Simulation summary

| Crystal | Space group | Method | Remark | top zone-centre optical mode [1/cm] |
|---|---|---|---|---|
| hexagonal HfNbN₂ | P6̄m2, no. 187 | PET-OMAD-S (machine-learned potential) | without LO-TO splitting | 621 |
| monoclinic NbMo₂ReS₈ | Pm, no. 6 | PET-MAD-S 1.6+D3(BJ) (machine-learned potential) | without LO-TO splitting | 424 |
| orthorhombic CoNi₂Al₂ | Imm2, no. 44 | EAM (force field) | doubtful: it relaxed to a cell whose proportions differ from the given one's by over 8%; without LO-TO splitting | 439 |
| monoclinic Si₅C₃Ge₂ | C2, no. 5 | PBEsol | without LO-TO splitting | 730 |